Relaxed structures from a DFT study of MoO2Cl2 adsorbed on bare Si(111), with adatoms and rest atoms (2×2)

They can include metastable forms and reference structures, such as a clean host or a free molecule. Learned potentials proposed many of the starting structures, and made any amorphous part.

A slab (Cl2H12MoO2Si75), relaxed in r2SCAN+rVV10 with the first 36 atoms held:
92
Lattice="13.3149 0 0 -6.6574 11.531 0 0 0 31" pbc="T T F"
H 2.221 0.004 5
H 8.894 0.004 5.002
H 5.543 1.939 5.002
H 12.199 1.91 5.002
H 2.236 3.848 5.002
H 8.879 3.847 5
H -1.115 5.782 5.002
H 5.541 5.754 5.002
H -4.421 7.691 5.002
H 2.221 7.691 5
H -1.116 9.598 5.002
H 5.543 9.626 5.002
Si 2.219 0 6.497
Si 8.877 0 6.497
Si -1.11 1.922 6.497
Si 5.548 1.922 6.497
Si 2.219 3.844 6.497
Si 8.877 3.844 6.497
Si -1.11 5.766 6.497
Si 5.548 5.766 6.497
Si -4.438 7.687 6.497
Si 2.219 7.687 6.497
Si -1.11 9.609 6.497
Si 5.548 9.609 6.497
Si 0 0 7.282
Si 6.657 0 7.282
Si 3.329 1.922 7.282
Si 9.986 1.922 7.282
Si 0 3.844 7.282
Si 6.657 3.844 7.282
Si -3.329 5.766 7.282
Si 3.329 5.766 7.282
Si 0 7.687 7.282
Si 6.657 7.687 7.282
Si -3.329 9.609 7.282
Si 3.329 9.609 7.282
Si 6.632 0.041 9.639
Si 3.298 1.853 9.635
Si 9.95 1.982 9.621
Si 6.736 3.863 9.636
Si 9.955 5.72 9.624
Si 3.3 5.814 9.632
Si 0.041 7.683 9.605
Si 3.313 9.555 9.617
Si -3.361 9.654 9.624
Si -6.576 11.519 9.639
Si -0.011 3.827 9.662
Si 6.652 7.691 9.696
Si 11.102 0.006 10.075
Si 4.447 3.832 10.085
Si -2.223 7.688 10.125
Si 1.092 9.652 10.368
Si 1.107 1.932 10.528
Si 7.762 1.92 10.517
Si -2.215 3.842 10.507
Si 1.096 5.747 10.472
Si -2.211 11.517 10.534
Si 7.77 5.793 10.555
Si 4.428 7.684 10.555
Si 7.771 9.586 10.561
Si 4.5 11.524 12.343
Si 4.483 3.86 12.356
Si -2.182 7.705 12.366
Si 1.115 9.675 12.706
Si 1.209 1.783 12.938
Si 7.848 2.063 12.923
Si 10.954 3.812 12.896
Si 1.093 5.743 12.863
Si -2.31 11.518 12.945
Si 7.889 5.682 12.972
Si 4.368 7.694 13.007
Si -5.423 9.7 12.985
Si 9.018 0.037 13.442
Si 12.175 1.828 13.45
Si 5.519 2.002 13.463
Si 2.375 3.814 13.473
Si 5.535 5.652 13.514
Si -1.214 5.82 13.476
Si -1.137 9.497 13.547
Si 5.534 9.729 13.513
Si -4.2 7.69 13.586
Si 2.053 7.749 13.59
Si 8.897 3.838 14.039
Si -4.397 11.528 14.051
Si 11.085 0.023 14.751
Si 4.47 3.806 14.763
Si -2.103 7.455 14.968
O 1.474 7.981 15.175
Mo -0.067 8.734 15.868
Cl 0.086 11.063 15.956
O -1.68 7.835 16.515
Cl 0.539 8.72 18.095

A slab (Cl2H12MoO2Si75), relaxed in r2SCAN+rVV10 with the first 36 atoms held:
92
Lattice="13.3149 0 0 -6.6574 11.531 0 0 0 31" pbc="T T F"
H 2.221 0.004 5
H 8.894 0.004 5.002
H 5.543 1.939 5.002
H 12.199 1.91 5.002
H 2.236 3.848 5.002
H 8.879 3.847 5
H -1.115 5.782 5.002
H 5.541 5.754 5.002
H -4.421 7.691 5.002
H 2.221 7.691 5
H -1.116 9.598 5.002
H 5.543 9.626 5.002
Si 2.219 0 6.497
Si 8.877 0 6.497
Si -1.11 1.922 6.497
Si 5.548 1.922 6.497
Si 2.219 3.844 6.497
Si 8.877 3.844 6.497
Si -1.11 5.766 6.497
Si 5.548 5.766 6.497
Si -4.438 7.687 6.497
Si 2.219 7.687 6.497
Si -1.11 9.609 6.497
Si 5.548 9.609 6.497
Si 0 0 7.282
Si 6.657 0 7.282
Si 3.329 1.922 7.282
Si 9.986 1.922 7.282
Si 0 3.844 7.282
Si 6.657 3.844 7.282
Si -3.329 5.766 7.282
Si 3.329 5.766 7.282
Si 0 7.687 7.282
Si 6.657 7.687 7.282
Si -3.329 9.609 7.282
Si 3.329 9.609 7.282
Si 0.057 0.015 9.617
Si 3.304 1.875 9.632
Si 9.959 2.001 9.639
Si 6.735 3.854 9.635
Si 9.966 5.717 9.624
Si 3.276 5.826 9.636
Si 6.637 7.646 9.639
Si 0.058 7.684 9.624
Si -3.343 9.649 9.605
Si 3.298 9.55 9.621
Si 6.68 0.001 9.662
Si 0.002 3.84 9.696
Si 11.089 0.004 10.075
Si 4.446 3.859 10.085
Si -2.216 7.686 10.124
Si 7.742 9.574 10.368
Si 4.464 0 10.471
Si 7.763 1.916 10.528
Si 7.778 5.782 10.535
Si 4.445 7.686 10.517
Si 1.112 9.615 10.507
Si 1.12 1.916 10.554
Si -2.199 3.861 10.561
Si 1.087 5.756 10.555
Si 11.08 0.062 12.343
Si 4.412 3.879 12.356
Si -2.245 7.714 12.366
Si 7.713 9.582 12.706
Si 4.469 0 12.863
Si 7.843 2.079 12.938
Si 7.83 5.698 12.946
Si 4.279 7.692 12.923
Si 1.214 9.505 12.896
Si 1.145 1.862 13.006
Si 10.958 3.911 12.985
Si 1.126 5.915 12.973
Si 5.45 9.716 13.443
Si 8.98 0.023 13.451
Si 12.113 1.855 13.513
Si 5.5 2.074 13.473
Si 2.331 3.892 13.513
Si 5.498 5.705 13.463
Si -4.32 7.723 13.549
Si -1.1 9.496 13.475
Si -1.226 5.973 13.586
Si -4.405 11.359 13.589
Si 2.217 7.71 14.04
Si 8.862 3.884 14.051
Si 4.46 3.893 14.763
Si 4.429 11.513 14.752
Si -2.072 7.908 14.968
O -4.321 10.743 15.175
Mo -4.198 9.032 15.87
Cl 7.023 8.002 15.961
O -2.614 8.083 16.514
Cl -4.483 9.572 18.096

A slab (Cl2H12MoO2Si75), relaxed in r2SCAN+rVV10 with the first 36 atoms held:
92
Lattice="13.3149 0 0 -6.6574 11.531 0 0 0 31" pbc="T T F"
H 2.221 0.004 5
H 8.894 0.004 5.002
H 5.543 1.939 5.002
H 12.199 1.91 5.002
H 2.236 3.848 5.002
H 8.879 3.847 5
H -1.115 5.782 5.002
H 5.541 5.754 5.002
H -4.421 7.691 5.002
H 2.221 7.691 5
H -1.116 9.598 5.002
H 5.543 9.626 5.002
Si 2.219 0 6.497
Si 8.877 0 6.497
Si -1.11 1.922 6.497
Si 5.548 1.922 6.497
Si 2.219 3.844 6.497
Si 8.877 3.844 6.497
Si -1.11 5.766 6.497
Si 5.548 5.766 6.497
Si -4.438 7.687 6.497
Si 2.219 7.687 6.497
Si -1.11 9.609 6.497
Si 5.548 9.609 6.497
Si 0 0 7.282
Si 6.657 0 7.282
Si 3.329 1.922 7.282
Si 9.986 1.922 7.282
Si 0 3.844 7.282
Si 6.657 3.844 7.282
Si -3.329 5.766 7.282
Si 3.329 5.766 7.282
Si 0 7.687 7.282
Si 6.657 7.687 7.282
Si -3.329 9.609 7.282
Si 3.329 9.609 7.282
Si 3.295 1.911 9.597
Si 9.968 2.002 9.632
Si 6.728 3.874 9.627
Si 3.307 5.815 9.63
Si 0.08 7.703 9.627
Si -3.394 9.628 9.585
Si -6.599 11.528 9.627
Si 0.054 11.528 9.624
Si -0.019 3.865 9.673
Si 9.96 5.753 9.658
Si 6.657 7.692 9.706
Si 3.288 9.54 9.655
Si 11.085 0.005 10.086
Si 4.46 3.853 10.146
Si -2.181 7.74 10.149
Si -2.199 11.509 10.228
Si 1.093 1.938 10.471
Si 7.766 1.927 10.479
Si 1.109 5.764 10.508
Si -2.216 3.868 10.569
Si 7.757 5.792 10.593
Si 4.452 7.671 10.568
Si -5.55 9.623 10.561
Si 1.093 9.626 10.565
Si -2.44 7.35 12.336
Si 4.422 3.783 12.401
Si 4.472 11.436 12.358
Si -2.209 11.423 12.504
Si 1.083 1.907 12.865
Si 7.864 1.968 12.865
Si 1.13 5.897 12.893
Si 10.938 3.789 13
Si 7.732 5.62 13.038
Si 4.268 7.61 12.998
Si 1.137 9.515 12.996
Si -5.479 9.661 13.007
Si 5.489 1.867 13.325
Si 2.279 3.867 13.447
Si 2.361 11.494 13.446
Si 12.103 1.76 13.498
Si -1.193 5.818 13.5
Si 5.483 9.636 13.519
Si 2.413 0.117 13.595
Si 5.384 5.534 13.626
Si -4.359 7.614 13.566
Si -1.068 9.936 13.924
Si 8.811 3.776 14.027
Si 2.158 7.675 14.055
Si -2.125 7.854 14.636
Si 4.421 11.488 14.763
Si 4.077 3.76 14.986
O 3.005 0.578 15.114
O -1.108 11.099 15.16
Mo 4.736 1.251 15.598
Cl 6.59 1.991 16.716
Cl 3.515 3.073 17.014

A slab (Cl2H12MoO2Si75), relaxed in r2SCAN+rVV10 with the first 36 atoms held:
92
Lattice="13.3149 0 0 -6.6574 11.531 0 0 0 31" pbc="T T F"
H 2.221 0.004 5
H 8.894 0.004 5.002
H 5.543 1.939 5.002
H 12.199 1.91 5.002
H 2.236 3.848 5.002
H 8.879 3.847 5
H -1.115 5.782 5.002
H 5.541 5.754 5.002
H -4.421 7.691 5.002
H 2.221 7.691 5
H -1.116 9.598 5.002
H 5.543 9.626 5.002
Si 2.219 0 6.497
Si 8.877 0 6.497
Si -1.11 1.922 6.497
Si 5.548 1.922 6.497
Si 2.219 3.844 6.497
Si 8.877 3.844 6.497
Si -1.11 5.766 6.497
Si 5.548 5.766 6.497
Si -4.438 7.687 6.497
Si 2.219 7.687 6.497
Si -1.11 9.609 6.497
Si 5.548 9.609 6.497
Si 0 0 7.282
Si 6.657 0 7.282
Si 3.329 1.922 7.282
Si 9.986 1.922 7.282
Si 0 3.844 7.282
Si 6.657 3.844 7.282
Si -3.329 5.766 7.282
Si 3.329 5.766 7.282
Si 0 7.687 7.282
Si 6.657 7.687 7.282
Si -3.329 9.609 7.282
Si 3.329 9.609 7.282
Si 6.63 0.007 9.633
Si 3.298 1.859 9.635
Si 9.965 1.974 9.617
Si 6.716 3.851 9.621
Si 3.29 5.822 9.628
Si 9.977 5.756 9.635
Si 0.018 7.672 9.617
Si 3.343 9.548 9.596
Si -3.359 9.641 9.642
Si -6.565 11.511 9.647
Si 0 3.821 9.662
Si 6.638 7.702 9.688
Si 11.115 0 10.079
Si 4.435 3.844 10.087
Si -2.225 7.709 10.28
Si 1.135 9.625 10.319
Si 1.109 1.924 10.545
Si 7.758 1.9 10.451
Si -2.214 3.852 10.482
Si 1.091 5.744 10.474
Si 7.763 5.79 10.471
Si -2.216 11.522 10.535
Si 4.421 7.679 10.571
Si 7.775 9.573 10.583
Si 11.193 0.002 12.351
Si 4.44 3.852 12.361
Si -2.126 7.734 12.57
Si 1.207 9.659 12.629
Si 7.78 1.923 12.834
Si -2.202 3.852 12.87
Si 1.104 5.736 12.854
Si 7.74 5.781 12.854
Si 4.319 0.046 12.953
Si 1.217 1.782 12.965
Si 4.296 7.708 13.027
Si -5.463 9.655 13.024
Si 9.068 0.011 13.422
Si -0.995 9.66 13.407
Si 12.192 1.814 13.478
Si 5.483 2.047 13.469
Si 2.368 3.813 13.484
Si 5.445 5.659 13.51
Si 5.504 9.72 13.522
Si 8.864 3.847 13.552
Si -1.14 5.87 13.624
Si -4.252 7.629 13.626
Si 1.98 7.742 13.711
Si -4.415 11.503 14.065
Si 11.094 0.023 14.79
Si 4.451 3.831 14.816
Si -0.108 8.234 15.085
O -3.669 7.295 15.177
Cl 8.721 3.793 15.634
Mo -1.929 6.744 15.767
O -0.877 8.146 16.56
Cl -1.374 4.754 16.741

A slab (Cl2H12MoO2Si75), relaxed in r2SCAN+rVV10 with the first 36 atoms held:
92
Lattice="13.3149 0 0 -6.6574 11.531 0 0 0 31" pbc="T T F"
H 2.221 0.004 5
H 8.894 0.004 5.002
H 5.543 1.939 5.002
H 12.199 1.91 5.002
H 2.236 3.848 5.002
H 8.879 3.847 5
H -1.115 5.782 5.002
H 5.541 5.754 5.002
H -4.421 7.691 5.002
H 2.221 7.691 5
H -1.116 9.598 5.002
H 5.543 9.626 5.002
Si 2.219 0 6.497
Si 8.877 0 6.497
Si -1.11 1.922 6.497
Si 5.548 1.922 6.497
Si 2.219 3.844 6.497
Si 8.877 3.844 6.497
Si -1.11 5.766 6.497
Si 5.548 5.766 6.497
Si -4.438 7.687 6.497
Si 2.219 7.687 6.497
Si -1.11 9.609 6.497
Si 5.548 9.609 6.497
Si 0 0 7.282
Si 6.657 0 7.282
Si 3.329 1.922 7.282
Si 9.986 1.922 7.282
Si 0 3.844 7.282
Si 6.657 3.844 7.282
Si -3.329 5.766 7.282
Si 3.329 5.766 7.282
Si 0 7.687 7.282
Si 6.657 7.687 7.282
Si -3.329 9.609 7.282
Si 3.329 9.609 7.282
Si 0.056 0.015 9.617
Si 3.302 1.873 9.631
Si 9.956 1.998 9.637
Si 6.734 3.855 9.637
Si 9.96 5.713 9.621
Si 3.277 5.827 9.637
Si 0.06 7.685 9.622
Si 6.64 7.65 9.644
Si 3.294 9.55 9.625
Si -3.344 9.652 9.604
Si 6.677 0.001 9.664
Si 0.002 3.841 9.692
Si 11.088 0.004 10.075
Si 4.444 3.857 10.085
Si -2.216 7.681 10.1
Si 7.743 9.579 10.378
Si 4.462 0 10.475
Si 1.118 1.92 10.548
Si 7.761 1.916 10.529
Si 7.776 5.783 10.542
Si 4.446 7.687 10.52
Si 1.106 9.616 10.517
Si -2.2 3.858 10.554
Si 1.088 5.756 10.553
Si 11.081 0.049 12.344
Si -2.227 7.72 12.335
Si 4.429 3.881 12.357
Si 7.733 9.594 12.718
Si 7.845 2.071 12.94
Si 4.283 7.69 12.928
Si 1.2 9.498 12.914
Si -2.206 11.529 12.865
Si 1.148 1.863 12.992
Si 10.956 3.9 12.975
Si 7.853 5.696 12.957
Si 1.132 5.91 12.972
Si 5.458 9.713 13.444
Si 8.98 0.015 13.457
Si 12.117 1.851 13.506
Si 5.502 2.064 13.474
Si 2.338 3.889 13.509
Si 5.511 5.704 13.469
Si -4.295 7.741 13.519
Si -1.127 9.485 13.477
Si -1.228 5.962 13.561
Si -4.414 11.376 13.625
Si 2.219 7.704 14.044
Si 8.867 3.873 14.054
Si 4.461 3.885 14.764
Si 4.435 11.516 14.752
Si -2.149 7.862 14.931
O -4.371 10.857 15.217
Mo -4.28 9.13 16.007
Cl 7.021 8.021 16.137
O -2.667 8.18 16.468
Cl -4.49 9.973 18.137

A slab (Cl2H12MoO2Si75), relaxed in r2SCAN+rVV10 with the first 36 atoms held:
92
Lattice="13.3149 0 0 -6.6574 11.531 0 0 0 31" pbc="T T F"
H 2.221 0.004 5
H 8.894 0.004 5.002
H 5.543 1.939 5.002
H 12.199 1.91 5.002
H 2.236 3.848 5.002
H 8.879 3.847 5
H -1.115 5.782 5.002
H 5.541 5.754 5.002
H -4.421 7.691 5.002
H 2.221 7.691 5
H -1.116 9.598 5.002
H 5.543 9.626 5.002
Si 2.219 0 6.497
Si 8.877 0 6.497
Si -1.11 1.922 6.497
Si 5.548 1.922 6.497
Si 2.219 3.844 6.497
Si 8.877 3.844 6.497
Si -1.11 5.766 6.497
Si 5.548 5.766 6.497
Si -4.438 7.687 6.497
Si 2.219 7.687 6.497
Si -1.11 9.609 6.497
Si 5.548 9.609 6.497
Si 0 0 7.282
Si 6.657 0 7.282
Si 3.329 1.922 7.282
Si 9.986 1.922 7.282
Si 0 3.844 7.282
Si 6.657 3.844 7.282
Si -3.329 5.766 7.282
Si 3.329 5.766 7.282
Si 0 7.687 7.282
Si 6.657 7.687 7.282
Si -3.329 9.609 7.282
Si 3.329 9.609 7.282
Si 0.062 0 9.628
Si 3.298 1.908 9.6
Si 9.97 1.995 9.632
Si 6.717 3.871 9.632
Si 3.31 5.817 9.63
Si 0.08 7.706 9.628
Si -3.394 9.632 9.583
Si 0.044 11.521 9.623
Si 0.002 3.868 9.663
Si 9.963 5.761 9.658
Si 6.651 7.705 9.704
Si 3.286 9.539 9.657
Si 11.09 0 10.088
Si -2.181 7.745 10.149
Si 4.452 3.853 10.163
Si -2.205 11.504 10.244
Si 1.096 1.941 10.474
Si 7.766 1.919 10.467
Si -2.198 3.869 10.528
Si 1.114 5.771 10.509
Si 7.75 5.797 10.576
Si 4.45 7.672 10.573
Si -5.547 9.628 10.566
Si 1.091 9.629 10.572
Si -2.441 7.343 12.334
Si 4.419 3.78 12.418
Si 4.478 11.424 12.361
Si -2.213 11.444 12.521
Si 1.101 1.904 12.865
Si 7.784 1.875 12.857
Si 1.155 5.903 12.894
Si 11.073 3.804 12.953
Si 7.66 5.726 13.032
Si 4.272 7.612 13.004
Si 1.127 9.516 13.009
Si -5.466 9.69 13.01
Si 5.454 1.858 13.364
Si 12.128 1.734 13.5
Si 2.277 3.869 13.466
Si -1.16 5.853 13.504
Si 5.497 9.629 13.518
Si 2.374 11.472 13.464
Si 2.423 0.135 13.639
Si 8.839 3.804 13.588
Si -4.344 7.649 13.571
Si 5.339 5.526 13.681
Si -1.06 9.986 13.964
Si 2.166 7.682 14.054
Si -2.11 7.881 14.615
Si 4.433 11.476 14.771
Si 4.06 3.733 15.022
O 2.969 0.511 15.164
O -1.081 11.116 15.214
Mo 4.737 1.263 15.658
Cl 6.666 2.144 16.633
Cl 3.503 3.091 17.061

A slab (Cl2H12MoO2Si75), relaxed in r2SCAN+rVV10 with the first 36 atoms held:
92
Lattice="13.3149 0 0 -6.6574 11.531 0 0 0 31" pbc="T T F"
H 2.221 0.004 5
H 8.894 0.004 5.002
H 5.543 1.939 5.002
H 12.199 1.91 5.002
H 2.236 3.848 5.002
H 8.879 3.847 5
H -1.115 5.782 5.002
H 5.541 5.754 5.002
H -4.421 7.691 5.002
H 2.221 7.691 5
H -1.116 9.598 5.002
H 5.543 9.626 5.002
Si 2.219 0 6.497
Si 8.877 0 6.497
Si -1.11 1.922 6.497
Si 5.548 1.922 6.497
Si 2.219 3.844 6.497
Si 8.877 3.844 6.497
Si -1.11 5.766 6.497
Si 5.548 5.766 6.497
Si -4.438 7.687 6.497
Si 2.219 7.687 6.497
Si -1.11 9.609 6.497
Si 5.548 9.609 6.497
Si 0 0 7.282
Si 6.657 0 7.282
Si 3.329 1.922 7.282
Si 9.986 1.922 7.282
Si 0 3.844 7.282
Si 6.657 3.844 7.282
Si -3.329 5.766 7.282
Si 3.329 5.766 7.282
Si 0 7.687 7.282
Si 6.657 7.687 7.282
Si -3.329 9.609 7.282
Si 3.329 9.609 7.282
Si 6.623 0.015 9.631
Si 3.301 1.867 9.631
Si 9.955 1.974 9.617
Si 6.706 3.855 9.618
Si 3.301 5.81 9.624
Si 9.971 5.756 9.637
Si 0.025 7.668 9.616
Si 3.344 9.546 9.599
Si -3.354 9.646 9.645
Si -6.561 11.515 9.647
Si 0.001 3.818 9.66
Si 6.636 7.7 9.694
Si 11.116 0.003 10.067
Si 4.435 3.841 10.122
Si -2.218 7.708 10.269
Si 1.132 9.633 10.305
Si 1.111 1.925 10.548
Si 7.75 1.906 10.456
Si -2.216 3.849 10.472
Si 1.102 5.738 10.467
Si 7.759 5.787 10.485
Si -2.219 11.527 10.54
Si 4.414 7.676 10.579
Si 7.775 9.574 10.581
Si 4.525 11.525 12.339
Si 4.441 3.867 12.385
Si -2.134 7.739 12.556
Si 1.191 9.666 12.615
Si 7.74 1.937 12.841
Si 1.128 5.707 12.847
Si 11.095 3.835 12.86
Si 7.727 5.788 12.874
Si 4.325 0.074 12.955
Si 1.231 1.799 12.968
Si 4.31 7.691 13.047
Si -5.456 9.668 13.026
Si 9.051 0.023 13.412
Si -1.008 9.673 13.415
Si 12.199 1.81 13.465
Si 5.455 2.083 13.528
Si 2.402 3.81 13.546
Si 5.503 9.714 13.519
Si 8.85 3.847 13.557
Si 5.433 5.636 13.574
Si -1.123 5.842 13.564
Si -4.252 7.633 13.623
Si 1.978 7.739 13.669
Si -4.41 11.514 14.068
Si 11.09 0.024 14.752
Si 4.451 3.833 14.985
Si -0.028 8.277 15.073
O -3.633 7.334 15.175
Cl 8.715 3.78 15.639
Mo -1.894 6.759 15.726
O -0.756 8.089 16.553
Cl -1.41 4.761 16.692
